Simulation summary

Calculations on a (110)-oriented surface of Cd4Te3S in Pmn21 (CdS-terminated, with CdTe beneath) with r²SCAN+rVV10 yield a perpendicular relaxation of the outermost sulfur atoms away from the slab's central plane of -0.03 Å and a perpendicular relaxation of the outermost cadmium atoms away from the slab's central plane of -0.64 Å. With r2SCAN meta-GGA, we obtain for the (010) surface of BaPtAs2 in Cmcm (ending in As over Ba) a perpendicular relaxation of the outermost arsenic atoms away from the slab's central plane of -0.17 Å. Calculations on a (101)-oriented surface of tetragonal Mn3Ge (terminated by a half-occupied layer of Mn, with Mn and Ge beneath) with r2SCAN meta-GGA yield a perpendicular relaxation of the outermost manganese atoms away from the slab's central plane of 0.16 Å. Calculations on a (100)-oriented surface of SrTi(PO4)2 in C2/m (O-terminated, with O beneath) with r2SCAN meta-GGA yield a perpendicular relaxation of the outermost oxygen atoms away from the slab's central plane of 0.30 Å. Calculations on a (010)-oriented surface of Li2BaSi in Pmmn (Li-terminated, with BaSi beneath) with r2SCAN meta-GGA yield a perpendicular relaxation of the outermost lithium atoms away from the slab's central plane of -0.08 Å. Calculations on a (101)-oriented surface of MgPt7Ge2 in I4/mmm (terminated by a half-occupied layer of Mg, with Pt beneath) with r2SCAN meta-GGA yield a perpendicular relaxation of the outermost magnesium atoms away from the slab's central plane of -0.25 Å. With r2SCAN meta-GGA, we obtain for a (210)-oriented surface of NbRhGe in Pnma (Ge-terminated, with Nb beneath) a perpendicular relaxation of the outermost germanium atoms away from the slab's central plane of 0.08 Å. With r2SCAN meta-GGA, we obtain for a (110)-oriented surface of NH4BPO4F in P213 (H-terminated, with H, a half-occupied layer of N2O2, 3 H and NH2BPO2F beneath) a perpendicular relaxation of the outermost hydrogen atoms away from the slab's central plane of 0.12 Å. With r2SCAN meta-GGA, we obtain for a (100)-oriented surface of B2 ScRh (terminated by a half-occupied layer of Rh, with Sc beneath) a perpendicular relaxation of the outermost rhodium atoms away from the slab's central plane of -0.34 Å. Calculations on a (111)-oriented surface of TaFeRu2 in Fm-3m (terminated by a half-occupied layer of Fe, with Ru beneath) with r2SCAN meta-GGA yield a perpendicular relaxation of the outermost iron atoms away from the slab's central plane of -0.17 Å. With r2SCAN meta-GGA, we obtain for a (100)-oriented surface of Hf2Zr2C3 in C2/m (terminated by a half-occupied layer of C, with HfZr beneath) a perpendicular relaxation of the outermost carbon atoms away from the slab's central plane of -0.30 Å. With r2SCAN meta-GGA, we obtain for a (110)-oriented surface of Ba2SnF8 in C2/m (F-terminated, with Ba beneath) a perpendicular relaxation of the outermost fluorine atoms away from the slab's central plane of 0.08 Å. Calculations on a (001)-oriented surface of LiIrSn4 in I4/mcm (terminated by a half-occupied layer of Li, with 2 Sn beneath) with r2SCAN meta-GGA yield a perpendicular relaxation of the outermost lithium atoms away from the slab's central plane of -0.18 Å. Calculations on the (01-12) surface of ZnCoF6 in R-3 (ending in F over 2 F) with r²SCAN+U yield a perpendicular relaxation of the outermost fluorine atoms away from the slab's central plane of 0.07 Å. With r2SCAN meta-GGA, we obtain for the (010) surface of Tm2Pt in Pnma (ending in Tm2Pt over Tm2Pt) a perpendicular relaxation of the outermost platinum atoms away from the slab's central plane of -0.45 Å. With r2SCAN meta-GGA, we obtain for a (310)-oriented surface of TbNi2B2 in C2/c (NiB2-terminated, with Tb beneath) a perpendicular relaxation of the outermost boron atoms away from the slab's central plane of -0.14 Å and a perpendicular relaxation of the outermost nickel atoms away from the slab's central plane of -0.16 Å.